Within DFT-r2SCAN, the complex formed by a tellurium monovacancy and an interstitial hydrogen atom (V_Te–H_i) in zinc-blende CdTe (charge +1, C2v symmetry, local vibrational mode: the 2nd highest of 3, a bend or wag of H across its bonds to Cd and Cd) is found to have a harmonic wavenumber of 660 1/cm, a harmonic mode frequency ω (64-site supercell, Brillouin zone sampled at one point) of 664 1/cm and a harmonic LVM frequency ω after D-for-H substitution at the defect of 469 1/cm.
Within HSE06 ΔSCF on r2SCAN geometries, a Zn atom (neighbours O at 1.84, 1.86 and 2.05 Å; nearest metal Zn at 2.67 Å; 2.53 Å from the defect) at an O vacancy (charge +2; the missing O was bonded to 2 Ga and 1 Zn; nearest metals Ga at 2.0 Å, Ga at 2.1 Å, Zn at 2.5 Å, Ga at 3.3 Å and Ga at 3.4 Å) in a-Ga-Zn-O (cation ratio Ga:Zn = 1:1) (remark: not checked against measurements; a learned potential made the glass; without the cell's charged background, about 0.2 eV higher per unit of positive charge) is found to have an EB(Zn 2p) − ⟨EB(Zn 2p, defect-free film)⟩ of 1.01 eV.
Within r2SCAN on HSE06 geometries, the complex formed by hafnium on the yttrium site and nitrogen on the oxygen site (HfY–NO) in bixbyite Y2O3 (charge +1, spin 1/2, on the Y site with 6 O at a mean 2.28 Å, about C1 symmetry, nucleus: O with 1 Hf at 2.17 Å and 3 Y at 2.30 to 2.33 Å, 2.77 Å from the atom with the most spin) (remark: in a test radical the isotropic part was over 25% off the all-electron value) is found to have an isotropic hyperfine parameter a for ¹⁷O of -11.8 MHz and an electron–nuclear dipolar coupling constant T for ¹⁷O (A∥ = A_iso + 2T) of -7.21 MHz.
the reactant complex of the gas-phase reaction CoCp(CO)2 + Si(OCH3)(OSiH3)3 → Co(CH3O)(CO)2 + Si(OSiH3)3(cyclo[CHCHCHCHCH]) (singlet; second reactant: a molecular model of a methoxy group; surface modeled: silica) was studied in PW6B95-D3(BJ)//ωB97X-D3(BJ) (remark: not checked against measurements), where its ΔH(298 K) relative to separated reactants equals -32.3 kJ/mol.
Within DFT-r2SCAN, Sc on Al's site next to a vacancy of N in wurtzite AlN (P63mc) (charge +3) is found to have a ⟨q_Bader⟩ over 3 N atoms at 2.5 Å from the defect centre of -2.20 e, a Bader atomic charge at a single N site (distance to defect centre: 2.8 Å) of -2.40 e, a ⟨q_Bader⟩ over 2 Al atoms at 2.8 Å from the defect centre of 2.30 e, a Bader atomic charge at a single Al site (distance to defect centre: 3.0 Å) of 2.37 e, a ⟨q_Bader⟩ over 2 N atoms at 3.2 Å from the defect centre of -2.39 e and a ⟨q_Bader⟩ over 2 N atoms at 3.3 Å from the defect centre of -2.39 e.
Within DFT-HSE06, the complex formed by gallium on the aluminum site and an oxygen monovacancy (GaAl–VO) in θ-Al2O3 (C2/m, #12) (charge -1, spin 1/2, on the Al site with 4 O at a mean 1.77 Å and the O site with 3 Al at a mean 1.79 Å, about C1 symmetry, nucleus: Al with 5 O at 1.89 to 2.05 Å, with the most spin) (remark: the isotropic part lacks core polarization) is found to have a smallest-magnitude principal value of the ²⁷Al hyperfine tensor of 632 MHz, an intermediate-magnitude principal value of the ²⁷Al hyperfine tensor of 633 MHz and a largest-magnitude principal value of the ²⁷Al hyperfine tensor of 699 MHz.
Within PBEsol on HSE06 geometries, the complex formed by magnesium at a substitutional site and sulfur at a substitutional site (MgC–SC) in C (Fd-3m, #227) (charge +1, spin 1/2, about C3v symmetry, nucleus: S with 3 C at 1.75 Å and 1 Mg at 2.16 Å, part of the defect, 2.52 Å from the atom with the most spin) is found to have a ³³S quadrupolar coupling constant CQ of 18.9 MHz and a Voronoi spin population of the atom of 0.109 electrons.
A Br atom (no bond to the surface; accepting 3 H bonds from O) of reacted HBr (split into Br (with no bond to the surface) and H (on O)) on fully OH-functionalized Si(111), one OH per top-layer atom (adsorbed at a surface density of 0.87 × 10¹⁴ per cm²) was studied in PBEsol ΔSCF on r2SCAN+rVV10 geometries (remark: not checked against measurements; an idealized termination; other products may be lower), where its EB(Br 3d5/2) − EB(Br 3d5/2, Br bonded to H in HBr gas) equals -4.40 eV.